| compound | case | method | remark | result |
|---|---|---|---|---|
| Si(100)-(2×1), with one H on each dimer atom | reaction Si-H* + Hf(NMe2)4 → Si-NMe2* + HfH(NMe2)3 (Hf(NMe2)4 = tetrakis(dimethylamido)hafnium) at a full inhibitor layer of butylphosphonic acid (bound by BuPO3H2 + H* → PC4H10O3* + H2; 5.1 per nm²), less one molecule per cell,, 1.18 nm² cell, gas at 10 Pa | transition-state theory on rev-vdW-DF2//r²SCAN+rVV10 | not checked against measurements; a structure isn't fully relaxed; a surface atom is drawn up, over an unknown barrier; from a constrained structure, not a true saddle; other bonds change too; the final products' energy is unknown; with estimated vibrations | log₁₀ of the net reaction rate per surface site (s⁻¹) at 150 °C, side reactions ignored -49.2; log₁₀ of the net reaction rate per surface site (s⁻¹) at 250 °C, side reactions ignored -40.9; log₁₀ of the net reaction rate per surface site (s⁻¹) at 350 °C, side reactions ignored -35.3 |
| amorphous Al2O3 with 7.2 OH per nm², carrying the product of O-H* + WCl5 → O-WCl4* + HCl | reaction WCl4* + H2 → WHCl3* + HCl, 1.11 nm² cell, gas at 10 Pa | transition-state theory on rev-vdW-DF2//r²SCAN+rVV10 | not checked against measurements; one patch of a glass that a learned potential made; the precursor's own reaction is doubtful; the slab has a lower form | log₁₀ of the net reaction rate per surface site (s⁻¹) at 150 °C, side reactions ignored -9.9; log₁₀ of the net reaction rate per surface site (s⁻¹) at 250 °C, side reactions ignored -7.5; log₁₀ of the net reaction rate per surface site (s⁻¹) at 350 °C, side reactions ignored -5.9; log₁₀ of the net reaction rate per surface site (s⁻¹) at 450 °C, side reactions ignored -4.7 |
| methylated amorphous SiO2 (a model of SiOCH), with 2.8 Si-CH3 and 1.4 OH per nm² | reaction O-H* + Ru(acac)2(CO)2 → O-Ru(acac)(CO)2* + Hacac (Ru(acac)2(CO)2 = bis(acetylacetonato)dicarbonylruthenium) at a full inhibitor layer of (dimethylamino)trimethylsilane (bound by SiMe3(NMe2) + H* → SiC3H9* + C2H7N; 0.7 per nm²), 1.45 nm² cell, gas at 10 Pa | transition-state theory on rev-vdW-DF2//r²SCAN+rVV10 | not checked against measurements; from a constrained structure, not a true saddle; one patch of a glass that a learned potential made; the slab may have a lower form; the top may be a constrained point on the way into the layer; with estimated vibrations | log₁₀ of the net reaction rate per surface site (s⁻¹) at 150 °C, side reactions ignored -19.9; log₁₀ of the net reaction rate per surface site (s⁻¹) at 250 °C, side reactions ignored -16.7; log₁₀ of the net reaction rate per surface site (s⁻¹) at 350 °C, side reactions ignored -14.5 |
| a-HfO$_2$ (6.7 OH/nm²) | reaction O-H* + Hf(NMe2)4 → O-Hf(NMe2)3* + HNMe2 (Hf(NMe2)4 = tetrakis(dimethylamido)hafnium) at a full inhibitor layer of bis(dimethylamino)dimethylsilane (bound by SiMe2(NMe2)2 + H* → SiC4H12N* + C2H7N; 1.7 per nm²), 10 Pa gas pressure, 1.19 nm² cell | transition-state theory on ωB97M-V//r²SCAN+rVV10 | not checked against measurements; from a constrained structure, not a true saddle; includes a rearrangement of the surface; one patch of a glass that a learned potential made; the top may be a constrained point on the way into the layer; with estimated vibrations | log₁₀ of the net reaction rate per surface site (s⁻¹) at 150 °C, side reactions ignored -8.2; log₁₀ of the net reaction rate per surface site (s⁻¹) at 250 °C, side reactions ignored -8.1; log₁₀ of the net reaction rate per surface site (s⁻¹) at 350 °C, side reactions ignored -8.1 |
| clean (0001) facet of Ru | reaction triazole → C2H2N3* + H* (by C-H scission; triazole = 1,2,4-triazole), 10 Pa gas pressure, 1.01 nm² cell | transition-state theory on rev-vdW-DF2//r²SCAN+rVV10 | this method missed its lab check on sticking probabilities; assumes that the H is carried off | log₁₀ of the net reaction rate per surface site (s⁻¹) at 150 °C, side reactions ignored 4.5; log₁₀ of the net reaction rate per surface site (s⁻¹) at 250 °C, side reactions ignored 4.4; log₁₀ of the net reaction rate per surface site (s⁻¹) at 350 °C, side reactions ignored 4.4; log₁₀ of the net reaction rate per surface site (s⁻¹) at 450 °C, side reactions ignored 4.4 |
| clean (100) surface of TiN | reaction WCl5 → WCl4* + Cl* at a full inhibitor layer of bis(dimethylamino)dimethylsilane (bound by SiMe2(NMe2)2 → SiC4H12N* + C2H6N*; 1.1 per nm²), less one molecule per cell,, 10 Pa gas pressure, 1.78 nm² cell | transition-state theory on optB88-vdW//r²SCAN+rVV10 | not checked against measurements; its electronic state is in doubt; the product can fall back, so it assumes a further step that takes 1 s; with estimated vibrations | log₁₀ of the net reaction rate per surface site (s⁻¹) at 250 °C, side reactions ignored 0.9; log₁₀ of the net reaction rate per surface site (s⁻¹) at 400 °C, side reactions ignored 0.8; log₁₀ of the net reaction rate per surface site (s⁻¹) at 550 °C, side reactions ignored 0.9 |
| amorphous Si3N4 with 4.3 NH2 and 4.3 NH per nm² | reaction [C4H11N]* + MoCl5 → [C4H11N]·MoCl5 at a full inhibitor layer of butylamine (bound by BuNH2 → C4H11N*; 1.7 per nm²), 1.16 nm² cell, gas at 10 Pa | transition-state theory on rev-vdW-DF2//r²SCAN+rVV10 | not checked against measurements; an unconfirmed saddle; its edge-sharing tetrahedra may be unusually reactive; one patch of a glass that a learned potential made; the slab has a lower form; with estimated vibrations | log₁₀ of the net reaction rate per surface site (s⁻¹) at 250 °C, side reactions ignored 1.5; log₁₀ of the net reaction rate per surface site (s⁻¹) at 400 °C, side reactions ignored 3.4; log₁₀ of the net reaction rate per surface site (s⁻¹) at 550 °C, side reactions ignored 2.6 |
| clean (111) facet of Cu | reaction HBpin → B(pin)* + H* (HBpin = pinacolborane), 10 Pa gas pressure, 0.88 nm² cell | transition-state theory on rev-vdW-DF2//r²SCAN+rVV10 | this method missed its lab check on sticking probabilities; assumes that the H is carried off | log₁₀ of the net reaction rate per surface site (s⁻¹) at 150 °C, side reactions ignored 0.7; log₁₀ of the net reaction rate per surface site (s⁻¹) at 250 °C, side reactions ignored 0.6; log₁₀ of the net reaction rate per surface site (s⁻¹) at 350 °C, side reactions ignored 0.7; log₁₀ of the net reaction rate per surface site (s⁻¹) at 450 °C, side reactions ignored 0.7 |
| disordered RuO$_2$/Ru(0001) with 3.8 OH nm⁻², a stand-in for ruthenium's native oxide | reaction O-H* + SiMe2(NMe2)2 → O-SiMe2(NMe2)* + HNMe2 (SiMe2(NMe2)2 = bis(dimethylamino)dimethylsilane), 10 Pa gas pressure, 1.57 nm² cell | transition-state theory on rev-vdW-DF2//r²SCAN+rVV10 | this method missed its lab check on sticking probabilities; a higher saddle may lie on the way; includes a change of the surface's moments; includes a rearrangement of the surface; its electronic state is in doubt; one patch of a glass that a learned potential made; with estimated vibrations | log₁₀ of the net reaction rate per surface site (s⁻¹) at 150 °C, side reactions ignored 4.1; log₁₀ of the net reaction rate per surface site (s⁻¹) at 250 °C, side reactions ignored 3.2; log₁₀ of the net reaction rate per surface site (s⁻¹) at 350 °C, side reactions ignored 2.4; log₁₀ of the net reaction rate per surface site (s⁻¹) at 450 °C, side reactions ignored 1.9 |
| w-CoO(0001) with a bridging OH density of 5.7 × 10¹⁴ cm⁻² (Co native oxide model) | reaction HfCl4 → HfCl3* + Cl* at a full inhibitor layer of acetylacetone (enol) (bound by Hacac + OH* → C5H7O2* + H2O; 2.8 per nm²), 10 Pa gas pressure, 1.40 nm² cell | transition-state theory on HSE06-D3(BJ)//r²SCAN+rVV10 | not checked against measurements; an unconfirmed saddle; other bonds change too; the product can fall back, so it assumes a further step that takes 1 s; with estimated vibrations | log₁₀ of the net reaction rate per surface site (s⁻¹) at 150 °C, side reactions ignored 4.1; log₁₀ of the net reaction rate per surface site (s⁻¹) at 250 °C, side reactions ignored 4.0; log₁₀ of the net reaction rate per surface site (s⁻¹) at 350 °C, side reactions ignored 3.7 |
| clean (110) facet of W | reaction HfCl4 → HfCl3* + Cl* at a full inhibitor layer of (dimethylamino)trimethylsilane (bound by SiMe3(NMe2) → SiC5H14N* + ½ H2; 2.0 per nm²), 10 Pa gas pressure, 1.48 nm² cell | transition-state theory on r²SCAN+rVV10 | not checked against measurements; from a constrained structure, not a true saddle; the inhibitors move aside, over an unknown barrier; the product can fall back, so it assumes a further step that takes 1 s; the rate leaves out the wait in a deeper state, so may be far too fast; the top may be a constrained point on the way into the layer; with estimated vibrations | log₁₀ of the net reaction rate per surface site (s⁻¹) at 150 °C, side reactions ignored -0.1; log₁₀ of the net reaction rate per surface site (s⁻¹) at 250 °C, side reactions ignored -0.2; log₁₀ of the net reaction rate per surface site (s⁻¹) at 350 °C, side reactions ignored -0.9 |
| bare Mo(110) | reaction [C5H14NSi]* + HfCl4 → Cl* + [C5H14NSi]HfCl3* at a full inhibitor layer of (dimethylamino)trimethylsilane (bound by SiMe3(NMe2) → SiC5H14N* + ½ H2; 2.0 per nm²), 1.54 nm² cell, gas at 10 Pa | transition-state theory on optB88-vdW//r²SCAN+rVV10 | not checked against measurements; the product can fall back, so it assumes a further step that takes 1 s; with estimated vibrations | log₁₀ of the net reaction rate per surface site (s⁻¹) at 150 °C, side reactions ignored -14.2; log₁₀ of the net reaction rate per surface site (s⁻¹) at 250 °C, side reactions ignored -14.1; log₁₀ of the net reaction rate per surface site (s⁻¹) at 350 °C, side reactions ignored -13.9 |
| a-TiO$_2$ (4.1 OH/nm²) | reaction O-H* + HfCl4 → O-HfCl3* + HCl at a full inhibitor layer of trimethoxy(propyl)silane (bound by Si(nPr)(OMe)3 + H* → SiC5H13O2* + CH4O; 2.0 per nm²), less one molecule per cell,, 10 Pa gas pressure, 1.46 nm² cell | transition-state theory on optB88-vdW//r²SCAN+rVV10 | not checked against measurements; an unconfirmed saddle; one patch of a glass that a learned potential made; with estimated vibrations | log₁₀ of the net reaction rate per surface site (s⁻¹) at 150 °C, side reactions ignored 3.2; log₁₀ of the net reaction rate per surface site (s⁻¹) at 250 °C, side reactions ignored 4.1; log₁₀ of the net reaction rate per surface site (s⁻¹) at 350 °C, side reactions ignored 4.1 |
| amorphous MoO3 with 4.1 OH per nm² (a model of molybdenum's native oxide) | reaction MoOF4 → MoOF3* + F*, 1.46 nm² cell, gas at 10 Pa | transition-state theory on ωB97M-V//r²SCAN+rVV10 | r2SCAN+rVV10 missed its lab check on sticking probabilities; from a constrained structure, not a true saddle; one patch of a glass that a learned potential made; the product can fall back, so it assumes a further step that takes 1 s; with estimated vibrations | log₁₀ of the net reaction rate per surface site (s⁻¹) at 150 °C, side reactions ignored -5.4; log₁₀ of the net reaction rate per surface site (s⁻¹) at 250 °C, side reactions ignored -5.6; log₁₀ of the net reaction rate per surface site (s⁻¹) at 350 °C, side reactions ignored -6.7; log₁₀ of the net reaction rate per surface site (s⁻¹) at 450 °C, side reactions ignored -7.6 |
| amorphous Si$_2$N$_2$O surface model with NH$_2$, OH and NH groups at respective areal densities of 1.7, 3.4 and 3.4 nm⁻² | reaction N-H* + SiHCl3 → N-SiHCl2* + HCl, 10 Pa gas pressure, 1.18 nm² cell | transition-state theory on HSE06-D3(BJ)//r²SCAN+rVV10 | r2SCAN+rVV10 missed its lab check on sticking probabilities; includes a surface proton's move; its edge-sharing tetrahedra may be unusually reactive; one patch of a glass that a learned potential made; the product isn't quite the equation's; the slab has a lower form; with estimated vibrations | log₁₀ of the net reaction rate per surface site (s⁻¹) at 150 °C, side reactions ignored -0.5; log₁₀ of the net reaction rate per surface site (s⁻¹) at 250 °C, side reactions ignored -0.5; log₁₀ of the net reaction rate per surface site (s⁻¹) at 350 °C, side reactions ignored -0.5; log₁₀ of the net reaction rate per surface site (s⁻¹) at 450 °C, side reactions ignored -0.5 |
| hydroxylated monoclinic ZrO2(-111), with 4.5 bridging OH per nm², carrying the product of O-H* + RuCp2 → O-Ru(C5H5)* + CpH | reaction Ru(C5H5)* + H2 → RuH* + CpH, 1.33 nm² cell, gas at 10 Pa | transition-state theory on ωB97M-V//r²SCAN+rVV10 | not checked against measurements; a lower path may exist; the precursor's own reaction is doubtful; the product can fall back, so it assumes a further step that takes 1 s; with estimated vibrations | log₁₀ of the net reaction rate per surface site (s⁻¹) at 150 °C, side reactions ignored -25.5; log₁₀ of the net reaction rate per surface site (s⁻¹) at 250 °C, side reactions ignored -20.1; log₁₀ of the net reaction rate per surface site (s⁻¹) at 350 °C, side reactions ignored -16.6; log₁₀ of the net reaction rate per surface site (s⁻¹) at 450 °C, side reactions ignored -15.4 |
| native oxide of tungsten, modeled as amorphous WO$_3$ with 4.1 OH per nm² | reaction O-H* + MoO2Cl2 → O-MoO2Cl* + HCl, 10 Pa gas pressure, 1.46 nm² cell | transition-state theory on rev-vdW-DF2//r²SCAN+rVV10 | this method missed its lab check on sticking probabilities; a lower path may exist; one patch of a glass that a learned potential made; other bonds change too | log₁₀ of the net reaction rate per surface site (s⁻¹) at 150 °C, side reactions ignored 0.5; log₁₀ of the net reaction rate per surface site (s⁻¹) at 250 °C, side reactions ignored 0.2; log₁₀ of the net reaction rate per surface site (s⁻¹) at 350 °C, side reactions ignored 0.1; log₁₀ of the net reaction rate per surface site (s⁻¹) at 450 °C, side reactions ignored 0.0 |
| Cu$_2$O(100) with 5.6 bridging OH/nm² (model of native copper oxide) | reaction C3H9OSi* + H2 → C3H10OSi + H* at a full inhibitor layer of (dimethylamino)trimethylsilane (bound by SiMe3(NMe2) + H* → SiC3H9* + C2H7N; 2.8 per nm²), 10 Pa gas pressure, 1.43 nm² cell | transition-state theory on r²SCAN+rVV10 | this method missed its lab check on layers' densities and losses; a higher saddle may lie on the way | log₁₀ of the net reaction rate per surface site (s⁻¹) at 150 °C, side reactions ignored -8.0; log₁₀ of the net reaction rate per surface site (s⁻¹) at 250 °C, side reactions ignored -5.9; log₁₀ of the net reaction rate per surface site (s⁻¹) at 350 °C, side reactions ignored -4.5; log₁₀ of the net reaction rate per surface site (s⁻¹) at 450 °C, side reactions ignored -3.4 |
| Si0.5Ge0.5(100)-(2×1), with one Cl on each dimer atom | reaction Cl* + Ge2H6 → H* + GeH2(GeH3)Cl, 1.22 nm² cell, gas at 10 Pa | transition-state theory on optB88-vdW//r²SCAN+rVV10 | r2SCAN+rVV10 missed its lab check on sticking probabilities; a lower path may exist; a lower, reacted state exists; one random arrangement of the alloy | log₁₀ of the net reaction rate per surface site (s⁻¹) at 150 °C, side reactions ignored -11.4; log₁₀ of the net reaction rate per surface site (s⁻¹) at 250 °C, side reactions ignored -9.2; log₁₀ of the net reaction rate per surface site (s⁻¹) at 350 °C, side reactions ignored -7.6; log₁₀ of the net reaction rate per surface site (s⁻¹) at 450 °C, side reactions ignored -6.5 |